formula & symmetry & method & result \\
\hline
Cu$_{4}$Ti$_{3}$Si$_{4}$ & Immm & DFT-r2SCAN & J$_{s}$ 0.10 T; spin polarization at the Fermi level -1 % \\
TiNb5C5 & C2/m & DFT-r2SCAN & mean Bader basin volume V$_{Bader}$ of Ti 8.0 Å³; mean Bader basin volume V$_{Bader}$ of Nb 12.8 Å³; mean Bader basin volume V$_{Bader}$ of C 11.8 Å³ \\